{"compound": "Nd4N2Se3", "space_group": "C2/c, No. 15", "method": "r²SCAN", "rms displacement at 298 K (Se, a) [Å]": 0.088, "rms displacement at 298 K (Se, b) [Å]": 0.089, "rms displacement at 298 K (Se, c) [Å]": 0.109}
{"compound": "ordered Ba0.5Sr0.5As2", "space_group": "Pm, No. 6", "method": "r²SCAN+rVV10", "rms displacement at 298 K (Ba, a) [Å]": 0.106, "rms displacement at 298 K (Ba, b) [Å]": 0.091, "rms displacement at 298 K (Ba, c) [Å]": 0.109, "rms displacement at 298 K (Sr, a) [Å]": 0.104, "rms displacement at 298 K (Sr, b) [Å]": 0.094, "rms displacement at 298 K (Sr, c) [Å]": 0.110}
{"compound": "AuSc3O6 (gold scandium oxide)", "space_group": "P-1, No. 2", "method": "r²SCAN", "rms displacement at 298 K (O, a) [Å]": 0.075, "rms displacement at 298 K (O, b) [Å]": 0.070, "rms displacement at 298 K (O, c) [Å]": 0.078}
{"compound": "CuCrHfS4 (copper chromium hafnium sulfide)", "space_group": "Cm, No. 8", "method": "r²SCAN", "rms displacement at 298 K (Hf, a) [Å]": 0.102, "rms displacement at 298 K (Hf, b) [Å]": 0.076, "rms displacement at 298 K (Hf, c) [Å]": 0.090, "rms displacement at 298 K (S, a) [Å]": 0.086, "rms displacement at 298 K (S, b) [Å]": 0.081, "rms displacement at 298 K (S, c) [Å]": 0.086}
{"compound": "Ca2TiSn2O8", "space_group": "C2/m", "method": "r²SCAN", "rms displacement at 298 K (Sn, a) [Å]": 0.075, "rms displacement at 298 K (Sn, b) [Å]": 0.059, "rms displacement at 298 K (Sn, c) [Å]": 0.069, "rms displacement at 298 K (O, a) [Å]": 0.080, "rms displacement at 298 K (O, b) [Å]": 0.078, "rms displacement at 298 K (O, c) [Å]": 0.084}
{"compound": "BaAl2SnS6", "space_group": "C2/c", "method": "r²SCAN+rVV10", "rms displacement at 298 K (Ba, a) [Å]": 0.132, "rms displacement at 298 K (Ba, b) [Å]": 0.097, "rms displacement at 298 K (Ba, c) [Å]": 0.101, "rms displacement at 298 K (Al, a) [Å]": 0.090, "rms displacement at 298 K (Al, b) [Å]": 0.107, "rms displacement at 298 K (Al, c) [Å]": 0.096}
{"compound": "alpha-tin(II) sulfide", "space_group": "Pnma, No. 62", "method": "r²SCAN+rVV10", "rms displacement at 298 K (Sn, a) [Å]": 0.137, "rms displacement at 298 K (Sn, b) [Å]": 0.114, "rms displacement at 298 K (Sn, c) [Å]": 0.124, "rms displacement at 298 K (S, a) [Å]": 0.141, "rms displacement at 298 K (S, b) [Å]": 0.104, "rms displacement at 298 K (S, c) [Å]": 0.106}
{"compound": "La3MnAlSe7 (lanthanum manganese aluminum selenide)", "space_group": "P6_3, No. 173", "method": "r²SCAN+rVV10", "rms displacement at 298 K (Se, c) [Å]": 0.100, "rms displacement at 298 K (Se, perpendicular to c) [Å]": 0.096}